Simulation summary

Within r2SCAN meta-GGA, the (110) surface of Pd4AgO8 [C2/m] (5.2 Å film) is found to have a DOS within ~0.2 eV of EF of 0.527 states/eV per atom.